Simulation summary

With DFT (r2SCAN), we obtain for orthorhombic Li2MoO4 (lithium orthomolybdate) (Fddd, No. 70) (nonmagnetic calculation) a calculated smallest direct gap of 4.95 eV.

Calculations on Rb2HgCl4 (Ama2) with hybrid DFT (HSE06) yield a calculated smallest direct gap of 4.34 eV.

Calculations on rhombohedral CsLuS2 (R-3m, No. 166) with hybrid DFT (HSE06) yield a calculated smallest direct gap of 3.75 eV.

Calculations on tetragonal Y2Ti2O5Se2 (I4/mmm, No. 139) with hybrid DFT (HSE06) yield a calculated smallest direct gap of 1.28 eV, a calculated density of 4.94 g/cm³ and an E_hull (compound itself excluded from the hull) of -13 meV/atom.

With hybrid DFT (HSE06), we obtain for K3AuHg2Pb2 (C2/m) a calculated smallest direct gap of 0.17 eV.

Calculations on monoclinic Cs2SnSe3 (C2/m, No. 12) with hybrid DFT (HSE06) yield a calculated smallest direct gap of 2.80 eV.

Calculations on Li3CuS2 (Ibam) with DFT-PBE yield a calculated smallest direct gap of 2.02 eV.

Calculations on monoclinic Sr3Ga2P4 (C2/c, No. 15) with hybrid DFT (HSE06) yield a calculated smallest direct gap of 1.88 eV and a calculated density of 3.89 g/cm³. Experiment gives it a density of 3.931 g/cm³ (monoclinic, single crystal, 200 K, X-ray density).

Calculations on monoclinic Au3O2(CO3) (C2/m, No. 12) with hybrid DFT (HSE06) yield a calculated smallest direct gap of 1.68 eV.

Calculations on tetragonal PtI2 (platinous iodide) (I41/a, No. 88) with HSE06+D3 yield a calculated smallest direct gap of 2.16 eV and a calculated density of 8.21 g/cm³. In experiments on PtI2 (P21/c), the density is 7.65 g/cm³.

With hybrid DFT (HSE06), we obtain for AuReO4 (I41/a) a calculated smallest direct gap of 2.51 eV.

Calculations on Li2TiO3 (C2/m) with hybrid DFT (HSE06) yield a calculated smallest direct gap of 4.87 eV, a calculated density of 3.47 g/cm³ and an E_hull (compound itself excluded from the hull) of -49 meV/atom. When Li2TiO3 (C2/c) is measured, the density is 3.46 g/cm³.